DFT results

[PBE] Hf₃TiO₈ (Immm): hole conductivity effective mass (directional harmonic mean) = 1.946 m_0
[PBE] YHF₂ (P4/mmm) (remark: doubtful): hole conductivity effective mass (directional harmonic mean) = 0.808 m_0
[r²SCAN] Zr₃Si₃N₈ (C2) (remark: doubtful): hole conductivity effective mass (directional harmonic mean) = 1.550 m_0
[PBE] HfGeSi4N8 (I-4), +0.5% uniaxial strain along [001] (remark: doubtful): hole conductivity effective mass (directional harmonic mean) = 2.294 m_0
[r2SCAN+D3(BJ)] WMo3S6Se2 (Pmm2): hole conductivity effective mass (directional harmonic mean) = 0.767 m_0
[GLLB-SC] In₂GaAlN₄ (P3m1): hole conductivity effective mass (directional harmonic mean) = 0.451 m_0
[optB88-vdW] lithium tantalate (P4/mbm): hole conductivity effective mass (directional harmonic mean) = 1.818 m_0
[PBEsol+D3(BJ)] chalcopyrite zinc silicon arsenide (I-42d): hole conductivity effective mass (directional harmonic mean) = 0.152 m_0
[GFN1-xTB (tight binding)] TiO2-II (Pbcn), +2% biaxial strain in the (100) plane, other dimensions held: hole conductivity effective mass (directional harmonic mean) = 1.321 m_0, strain energy = 7.896 meV atom⁻¹, direction-averaged in-plane stress σip (positive for tension) = 6.639 GPa [observed: unstrained TiO2 (anatase, I41/amd): hole mass = 0.8 m_e (298 K)]
[LDA] WMoSeTe₃ (P3m1), (0001) plane strained biaxially by -0.5% (remark: doubtful): hole conductivity effective mass (directional harmonic mean) = 1.518 m_0
[PBE] Cs₂LiLuCl₆ (R-3m): hole conductivity effective mass (directional harmonic mean) = 1.596 m_0
[r²SCAN] Mn₂SeSO₈ (Amm2), (001) plane strained biaxially by +1%: hole conductivity effective mass (directional harmonic mean) = 1.240 m_0, maximum spin magnetic moment on a single atom = 4.582 μB, strain energy = 0.850 meV atom⁻¹, direction-averaged in-plane stress σip (positive for tension) = 1.394 GPa